First-principles data

| Crystal | Symmetry | Case | Functional | Remark | Cell spin magnetic moment [μ_B] | Largest single-site spin moment (m_max) [μ_B] |
|---|---|---|---|---|---|---|
| anatase TiO2 | I41/amd | La substituting for Ti, 1 in 10 | vdW-DF2 | doubtful: it relaxed to a cell whose proportions differ from the given one's by over 8% | 0.777 | 0.143 |